Simulation summary

With r2SCAN+rVV10 with HSE06 band edges, we obtain for Ba$_{2}$ZnAs$_{2}$(010) deposited on Ba$_{3}$In$_{2}$O$_{6}$(001) a valence band offset (film relative to the substrate) of 2.12 eV and a conduction band offset (film relative to the substrate) of 1.12 eV.
With r2SCAN meta-GGA, we obtain for a film of CoSi$_{2}$ on 4H-SiC(0001) an areal energy density of the interface of 1.98 J m-2.
With r2SCAN+rVV10, we obtain for HoRh(110) deposited on InBi(001) an ideal work of separation of 1.43 J m-2, a shortest interatomic distance across the interface of 2.67 Å and a work function difference (film minus the substrate) of -0.63 eV.
With r2SCAN+rVV10 with HSE06 band edges, we obtain for CaAl$_{4}$O$_{7}$(110) deposited on NaYS$_{2}$(0001) a valence band offset (film relative to the substrate) of -1.03 eV and a conduction band offset (film relative to the substrate) of 1.67 eV.
Calculations on WSi2 on ZnS(110) with r2SCAN meta-GGA yield an areal energy density of the interface of 1.93 J m-2.
Calculations on CdSnAs$_{2}$(100) deposited on GaSb(100), fit 2 with r2SCAN+rVV10 with dielectric-dependent hybrid r2SCAN band edges (remark: not checked against measurements) yield a valence band offset (film relative to the substrate) of -0.44 eV and a conduction band offset (film relative to the substrate) of -0.83 eV.
Calculations on Si$_{3}$N$_{4}$(0001) (α-silicon nitride type) with a Pt(001) overlayer with r2SCAN+rVV10 yield an interlayer distance at the interface of 1.74 Å.
Calculations on the CuZn(110)–monolayer InSe interface with r2SCAN+rVV10 with HSE06 band edges (remark: this method failed a lab check: a barrier's change between two contacts, against spectra) yield a Φ$_{Bn}$ of 0.252 eV and a Φ$_{Bp}$ of 2.16 eV.